tetragonal chromium(II) chloride (CrCl₂) (P4₂/mnm) by time-dependent LDA → energy loss at the strongest EEL peak by time-dependent density functional theory 22.0 eV